Simulation summary

We ran r2SCAN on r2SCAN+rVV10 geometries on a surface Ta atom (bonded to H and 10 Ta; level with the adsorbate-free surface's top heavy atom; one of 4 alike) beside reacted PH3 (split into P (on Ta) and 3 × H (on Ta)) on bare Ta(110) (coverage 0.81 per nm²) (remark: other products may be lower) and found that its net Bader charge of the tantalum atom in the ground state is 0.06 e, its Bader charge on core-ionised Ta, counting the hole's positive charge is -0.64 e and its range (max − min) of Ta 4f7/2 shifts over like atoms in the initial-state approximation is 0.19 eV.
We ran RPBE//r2SCAN+rVV10 on the reaction Sn(OCH3)3* + F* + CH3OH(g) → Sn(OCH3)4* + HF(g) at a top Sn atom (originally bonded to 6 F) on (001) SnF4 (A = 1.65 nm² per surface cell) (remark: not checked against measurements; a state may be metastable) and found that its reaction energy for uptake of the ligand is 0.89 eV.
We ran r2SCAN with semicore states on an O atom (bonded to 2 In and 1 Zn at 1.96 to 2.08 Å) in amorphous In-Ga-Zn oxide (In:Ga:Zn = 2:3:1) (defect-free, quenched sample 7) (remark: such values missed their lab check; a learned potential made the glass) and found that its C_Q(¹⁷O) is 4.79 MHz.
We ran harmonic transition-state theory on optB88-vdW//rev-vdW-DF2 on the reaction CH3* → CH2* + H* on Co/Si-terminated CoSi2(110) (remark: the same calculation in rev-vdW-DF2 missed its lab check on barriers) and found that its log10(kf/s⁻¹) at 200 °C is 6.3, its log10(kf/s⁻¹) at 300 °C is 7.4, its log10(kf/s⁻¹) at 400 °C is 8.2 and its log10 of the reverse rate constant in s⁻¹ at 300 °C, per site at unit coverages is 7.0.
We ran B3LYP-D4/C-PCM on the second transition state in the aqueous cleavage of the Si-H bond of SiH(SiH3)F-H (a cluster model of silicon) by water (3 further explicit waters, in pure water, associative path; at this point: Si-H breaks and H transfer) and found that its length of the Si–H bond to the leaving group is 1.767 Å and its magnitude of the imaginary wavenumber is 930 cm^-1.
When a S_N center in aluminum nitride (μ_tot(q = +1) = 0 μB, μ_tot(q = 0) = 1 μB) is calculated with DD-r2SCAN, the (+1/0) donor level above the valence band is 5.79 eV and the (+1/0) donor level below the conduction band is 0.85 eV.
When a nearest-neighbor Sr_Hf–Ti_Hf pair in ordered Hf0.5Zr0.5O2 (Pc, no. 7) (polar orthorhombic phase, Hf and Zr in alternate (001) planes, charge -1, spin 1/2, about C1 symmetry, nucleus: Ti with 6 O at 1.77 to 2.22 Å, part of the defect, 3.87 Å from the atom with the most spin) is calculated with r2SCAN on HSE06 geometries (remark: this charge is never the stable one), the Voronoi spin population of the atom is 0.000 electrons.
We ran PBEsol on HSE06 geometries on Al on Si's site next to interstitial H in ZrSiO4 (I41/amd) (charge +1, spin 1/2, about C1 symmetry, nucleus: Zr with 8 O at 2.06 to 2.32 Å, 2.23 Å from the atom with the most spin) (remark: the isotropic part lacks core polarization) and found that its anisotropic component (A∥ − A_iso)/2 of the ⁹¹Zr hyperfine tensor is 0.28 MHz.
When vacancy-assisted iron migration in trinickel silicide (Pm-3m, no. 221) (on the Ni sublattice, in a pair with one Ni vacancy) is calculated with DFT-r2SCAN, the QTAIM (Bader) net atomic charge of Fe at the saddle point is 0.33 e, the Fe magnetic moment at the saddle point is 2.60 Bohr magnetons, the relaxation volume at the saddle point is 0.9 Å³, the shortest Fe–Ni separation in the transition-state geometry is 2.29 Å and the shortest Fe–Si separation in the transition-state geometry is 2.50 Å.
When the reactant complex of the gas-phase abstraction Ir(EtCp)(CO)2 + H → Ir(cyclo[C(CHCH3)CHCHCHCH])(CO)2 + H2 (doublet state) is calculated with ωB97X-D3(BJ), the C–H distance (bond broken in the reaction) is 1.10 Å, the Mayer bond order of the reaction's scissile C–H bond is 0.94, the internuclear distance R(H–H) of the bond created by the reaction is 4.15 Å and the H–H Mayer bond order (bond formed in the reaction) is 0.00.
When the ligand transfer F* + HI → I* + HF, which hands I to a top La atom (originally bonded to 9 F) on LaF3(0001) (1.33 nm² cell) is calculated with ωB97M-V//r2SCAN+rVV10 (remark: not checked against measurements), the energy of the most stable bound configuration located relative to reactants at infinite separation is -0.84 eV.
We ran r2SCAN+rVV10//rev-vdW-DF2 on SiH3 on silicon-terminated tetragonal MoSi2(112) with a pre-existing C6H6 coverage of 1.8 per nm² (lateral cell area: 1.65 nm²) (remark: the same calculation in rev-vdW-DF2 missed its lab check on clean surfaces; an adsorbed state may be short-lived) and found that its formation energy (reference species: SiH4(g), H2(g)) is -0.60 eV.
When the removal of one surface atom as Nb(g) on Nb(110) surface carrying 9.8 adsorbed nitrogen atoms per nm², with no termination before adsorption (A = 0.92 nm² per surface cell) is calculated with RPBE//r2SCAN+rVV10 (remark: not checked against measurements; a rebuilt layer, which a real surface needn't reach; an upper bound), the lowest removal energy found among the sites, with any ligands supplied by the surface is 6.61 eV.
When the reaction [Hf(OH)2(H2O)6]²⁺ + C6H6O ⇌ [Hf(C6H5O)(OH)(H2O)6]²⁺ + H2O in aqueous solution (ligand, in any protonation state: phenolate) is calculated with PBE0-D3(BJ)/SMD//B3LYP-D4 with 12 explicit outer waters (remark: not checked against measurements, and ωB97M-V/SMD's mean absolute error on binding constants is 2.5 log units), the log K at 25 °C is 2.1.
We ran rev-vdW-DF2 on the band of the C-C stretch of CH bonded to two C, Pt and Ru (mixed with the bend of CH bonded to two C, Pt and Ru; the lower in wavenumber of 2 such; 2 modes per cell) at the reacting site after the step Pt(MeCp)Me3 → C9H15Pt* + H* (Pt(MeCp)Me3 dissociates at a C-H bond of the ring's methyl) on clean (0001) surface of ruthenium (A_cell = 1.0 nm²) (remark: not checked against measurements; the product may have lower forms) and found that its out-of-plane IR intensity per cell is 3.9 km/mol.
We ran DFT-r2SCAN on a nearest-neighbor Mg_Zr–Ti_Zr pair in baddeleyite (zirconia) (lowest formation energy configuration for each q) (remark: the pair may not be bound; not checked against measurements) and found that its relaxation volume of the defect with charge -3, electron chemical potential at the VBM is 1.3 Å³ and its V_rel (q = -3, EF = CBM) is 1.0 Å³.
We ran RPBE on r2SCAN geometries on one impact of a neutral 25 eV C atom on uncovered (-111) face of HfO2 in the monoclinic phase (incidence along the normal, b = 1.69 Å to O at the top and b = 0.10 Å to Hf at depth 0.9 Å below the top, aimed 0.1 Å from the highest Hf atom, slab at 0 K, when the force on the projectile is greatest) (remark: not checked against measurements; one trajectory, not a mean) and found that its system potential energy measured from that of the unperturbed target and the free projectile is 22.56 eV.
We ran DFT-PBEsol on a cluster of 6 In atoms on α-cristobalite SiO2(101) terminated by 2.4 OSi(CH3)3 and 2.4 OH groups per square nanometer (lowest-energy structure found, unreacted with the surface) (remark: the same calculation in r2SCAN+rVV10 missed its lab check; an atom lies within the surface; may include a change of the surface itself; includes the cost of raising sunken adatoms to the surface) and found that its cluster binding energy per atom vs. separated adatoms on the surface (positive = bound) is 1.24 eV.
When an H atom (neighbours Ga at 1.57 Å (which has 3 O), Ga at 2.03 Å (3 O); nearest O at 2.50 and 2.59 Å) at an O vacancy holding one H (charge -1; as H on metal; the missing O was bonded to 3 Ga; nearest metals Ga at 1.4 Å, Ga at 1.9 Å, Ga at 2.0 Å, Ga at 3.2 Å and Ga at 3.5 Å) in amorphous In-Ga mixed oxide with a molar In-to-Ga ratio of 1:5 is calculated with DFT-r2SCAN (remark: such values missed their lab check, which had only other elements; a learned potential made the glass; metals trap two of the electrons, and in HSE06 such forms are almost never as stable as charge +1), the NQCC C_Q for ²H is 0.070 MHz and the EFG asymmetry parameter η is 0.35.
We ran ωB97M-V/SMD//B3LYP-D4 on HF-induced cleavage of the Si-C bond of SiF3-CH2NH2 in water (cluster model of an as-deposited or plasma-treated low-k film) (associative attack at 1 molar etchant, with 3 more water molecules included explicitly) (remark: this method missed its lab check) and found that its gas-phase electronic contribution to the activation free energy at 25 °C is 167.8 kJ mol⁻¹, its contribution of implicit solvation to the free energy of activation at 25 °C is -46.1 kJ mol⁻¹, its ZPE part of the Gibbs barrier (25 °C) is -8.6 kJ mol⁻¹, its thermal enthalpy contribution to ΔG‡ at 25 °C is -3.7 kJ mol⁻¹ and its activation entropy term −TΔS‡ at 25 °C is 8.4 kJ mol⁻¹.
When the SiF4 adsorbate on Ir(100) is calculated with r2SCAN+rVV10//rev-vdW-DF2 (remark: the same calculation in rev-vdW-DF2 missed its lab check on binding energies), the free energy of adsorption with harmonic vibrational contributions at 200 °C and 10 Pa is 0.75 eV, the free energy of adsorption with harmonic vibrational contributions at 300 °C and 10 Pa is 0.96 eV and the free energy of adsorption with harmonic vibrational contributions at 400 °C and 10 Pa is 1.17 eV.
We ran DFT-r2SCAN on S substituting for Cu at the Σ9 (221)[1-10] symmetric tilt grain boundary in fcc Cu (one S atom per 0.39 nm² of boundary, pulled along its normal at 0 K with the lateral lattice held, 80-site bicrystal 5.1 Å across at its narrowest with boundaries 12 Å apart, strain counted from the clean bicrystal's length) and found that its distance between the Cu-S neighbours that the load stretches most (at 0% strain) is 2.47 Å and its largest void radius at 0% strain (measured to the nearest nucleus) is 1.9 Å.
We ran DFT-r2SCAN on a freestanding NW (wire axis ∥ [110], D = 0.42 nm) of molybdenum (Im-3m, no. 229) (4 atoms/cell) (remark: not checked against measurements) and found that its energy ΔE above the bulk crystalline phase (T = 0 K) is 2.836 eV per atom and its excess energy per unit nominal surface area at 0 K is 3.06 J m-2.
We ran RPBE + transition-state theory with a kT/h prefactor on a Ge dangling bond (backed by two Ge and one O) near the interface of GeO2 on Ge(001) (0.9 Å into the Ge from interface 1, total charge 0, reaction: among the atoms of Ge-Cl + H2O, a step that breaks Ge-Cl and O-H and forms Ge-O, Ge-Cl, Ge-O and O-H) (remark: one path at one site in one model; a more direct path may be much lower; may include a change elsewhere in the stack; more than one step, with one saddle converged; not checked against measurements) and found that its log₁₀ of the forward reaction rate (s⁻¹) including zero-point energy at 125 °C is 5.6, its log₁₀ of the forward reaction rate (s⁻¹) including zero-point energy at 400 °C is 8.8, its decadic logarithm of the ZPVE-corrected rate constant of the reverse reaction in s⁻¹ at 125 °C is 2.5 and its decadic logarithm of the ZPVE-corrected rate constant of the reverse reaction in s⁻¹ at 400 °C is 7.0.
We ran TASK on r2SCAN geometries on In-site-doped In2O3 (Ia-3) with [Se]/([Se] + [In]) = 3.12% (9.5×10²⁰ cm⁻³) (periodic supercell, dopant charge state q = 0, site next to 6 O, undoped r2SCAN cell parameters, site point group 1, SOC not included) (remark: not checked against measurements; another form is close in energy, and other methods may prefer it; one dopant per cell can't show mixed charge states) and found that its free-electron density normalized to the dopant density (n/N_dop) is 1.
We ran LC-ωPBE-D3(BJ)/SMD//B3LYP-D4 on the attack of aqueous F⁻ on the oxide of SiGe (modeled by the Ge(OH)3-OSiH3 cluster) with rupture of the Ge–O bond (etchant at 1 mol/L, no additional explicit waters, associative path) (remark: this method missed its lab check; with so few waters the separated reactants lie too high, so the etchant seems too reactive) and found that its reactant-complex free energy at 25 °C, referenced to the free reactants is -32.9 kJ mol⁻¹, its ΔG‡(TS1) vs. separated reactants (Ge–F formation, 25 °C) is -22.5 kJ mol⁻¹, its G_rel of the intermediate (adduct, 25 °C, separated reactants as reference) is -66.2 kJ mol⁻¹, its G_rel(TS2) at 25 °C (Ge–O bond rupture, isolated reactants = 0) is 5.6 kJ mol⁻¹ and its G_rel of the product complex (25 °C, reference: infinitely separated reactants) is -13.5 kJ mol⁻¹.
When one Ne atom in amorphous Ta2O5 (at one cell's lowest site, centred 3.07 Å from the nearest atom of the undisturbed glass, closest contact Ne to O 3.07 Å) is calculated with PBE0-D3(BJ) on r2SCAN+rVV10 geometries (remark: not checked against measurements; a learned potential made the glass), the E(host + dissolved gas) − E(host) − E(free gas) is -0.13 eV.
We ran HISS on Ti on Sn's site in rutile SnO2 (P42/mnm) (net spin 1 μB at charge +1 and 0 μB at charge 0) (remark: such values missed their lab check) and found that its effective mode energy in charge state +1, one-dimensional +1/0 configuration coordinate is 30 meV, its reorganisation energy λ for q = 0, starting at the q = +1 equilibrium geometry is 1.46 eV, its HR factor, q = 0, starting at the q = +1 geometry is 40, its effective mode energy in charge state 0, one-dimensional +1/0 configuration coordinate is 32 meV and its emission FWHM at 0 K for electron capture in charge state +1 is 0.55 eV.
When the reaction WO2Cl2* → WOCl2* + O* on Si-terminated tetragonal WSi2(112) precovered with 4.8 CH3 per nm² (1.24 nm² cell) is calculated with harmonic transition-state theory on r2SCAN+rVV10//rev-vdW-DF2 (remark: the same calculation in rev-vdW-DF2 missed its lab check on clean surfaces' barriers; the saddle has no imaginary mode on a rigid slab; the surface itself rearranges; the layer rearranges into a higher form than its reference, and a lower one may exist; may be too fast, as any rise to the separated fragments isn't counted), the base-10 logarithm of the reaction probability per incident gas molecule at 300 °C, if not blocked by the layer is 0.0.
We ran RPBE//rev-vdW-DF2 on BF* + * → B* + F* on Rh(100), with * a surface site (remark: not checked against measurements) and found that its reaction energy relative to isolated adsorbed species, without coadsorbate interactions is 1.07 eV.
When the reaction W-O + H2S → W-SH + H-O of one molecule with one W-O bond in a-WO3 (reactant geometry with the molecule by one typical bond, r(W–O) = 1.93 Å, θ(W–O–W) = 109°, CN(attacked W) = 6 O, CN(leaving O) = 2 W) is calculated with r2SCAN+rVV10 (remark: a learned potential made the glass; its cells are open ones, with large voids), the Bader charge on the attacked W atom is 3.07 e, the net Bader charge on the departing O is -1.04 e, the Bader charge of the sulfur from the molecule is 0.06 e and the Bader charge on the transferred H atom is 0.00 e.
We ran DFT-r2SCAN on substitutional Be on the Si site at the interstitial-type Frank partial dislocation in silicon (Fd-3m, no. 227) (Burgers vector 1/3⟨111⟩, line along ⟨110⟩, fault plane (111), core structure: 5/7 ring, with every atom fourfold, one defect per 15.4 Å of line) (remark: this method missed its lab check) and found that its Eb to the dislocation (Eb > 0 attractive), EF − E_VBM = 0.16 eV is 1.51 eV and its Eb to the dislocation (Eb > 0 attractive), EF − E_VBM = 0.42 eV is 1.12 eV.